Computed values

formula  system  theory  remark  result
silicon monovacancy near the interface of Si₂N₂O with the (001) face of silicon  site bonded to 2 N + 2 Si, 0.9 Å into Si from interface 1  TASK  one site in one model; one charge is only metastable; a nearby site is lower; a lower state of another sort isn't counted; includes a wider rearrangement of the stack; the carrier is trapped on other atoms nearby; its rebonding leaves an atom further out short of a bond; the same calculation in HSE06 missed its lab check  defect level (+2/+1) above EV of silicon -0.23 eV; defect level (-1/-2) above EV of silicon 1.07 eV
P on Si's site near the interface of SiO2 on Si(001) (model 3)  at a depth of 0.3 Å in the Si from interface 1  r2SCAN  one site in one model; the same calculation in HSE06 missed its lab check  defect level (+1/0) above EV of silicon 0.75 eV
an N dangling bond (backed by two Si) with S in place of the N near the interface of Si3N4 on Si(001)  0.4 Å into the amorphous Si3N4 from interface 1  r2SCAN  one site in one model; one charge is only metastable; the glass itself may hold the carrier; its depth differs with its charge; the same calculation in HSE06 missed its lab check  defect level (+2/+1) above EV of silicon -0.49 eV
B substituting for the Si atom at a dangling-bond site (three Si back bonds) near the HfSiO₄/Si(001) interface  0.6 Å inside the Si from interface 2, where its bottom (001) surface meets HfSiO₄  TASK  one site in one model; the same calculation in HSE06 missed its lab check  defect level (0/-1) above EV of silicon 0.85 eV
an O vacancy near the interface of Hf0.5Zr0.5O2/SiO2 on Si(001)  4.6 Å into the amorphous Hf0.5Zr0.5O2 from interface 2, the first interface of SiO2 with Hf0.5Zr0.5O2, at a site bonded to 2 Hf + 1 Zr  TASK  one site in one model; a metastable level in HSE06; the glass itself may hold the carrier; not converged with the cell's size; a lower structure may be missing; the same calculation in HSE06 missed its lab check  defect level (+2/+1) above EV of silicon 0.98 eV
O vacancy near the interface of an Al₂O₃ and SiO₂ bilayer on Si(001), Al₂O₃ outermost  second SiO₂/Al₂O₃ interface (3), 2.2 Å into the amorphous SiO₂, mixed site with 1 Al and 1 Si bonds  HISS  one site in one model; one charge is only metastable; the same calculation in HSE06 missed its lab check  defect level (+2/0) above EV of silicon -0.55 eV; defect level (+1/0) above EV of silicon -1.23 eV
interstitial H near the interface of ZrO2/SiO2 on Si(001)  1.4 Å into the amorphous ZrO2 from interface 3, the second interface of SiO2 with ZrO2, bonded to 1 O at charge +1, bonded to 2 Zr at charge -1  TASK  one site in one model; one charge is only metastable; the H stays a proton, with its electrons on the stack's own atoms; not converged with the cell's size; the same calculation in HSE06 missed its lab check  defect level (0/-1) above EV of silicon -0.56 eV
silicon monovacancy near the interface of Si₄O₅N₂ with the (001) face of silicon  at a depth of 3.4 Å in the Si from interface 1  r2SCAN  one site in one model; a nearby site is lower; a lower state of another sort isn't counted; a broken-symmetry spin state; the same calculation in HSE06 missed its lab check  defect level (0/-1) above EV of silicon 0.53 eV
silicon monovacancy near the interface of Al₂O₃ with the (001) face of silicon  interface 1: upper (001) face of Si next to Al₂O₃, distance into Si: 4.6 Å, site coordination: 4 Si  TASK  one site in one model; one charge is only metastable; a nearby site is lower; a lower state of another sort isn't counted; not converged with the cell's size; the same calculation in HSE06 missed its lab check  defect level (+2/+1) above EV of silicon -0.43 eV
silicon monovacancy near the interface of HfO₂ with the (001) face of silicon  1.6 Å into the Si from interface 2, the lower (001) face of Si against HfO2, at a site bonded to 4 Si  HISS  one site in one model; includes a wider rearrangement of the stack; a charge may be bound only by the small cell; the same calculation in HSE06 missed its lab check  defect level (-1/-2) above EV of silicon 1.38 eV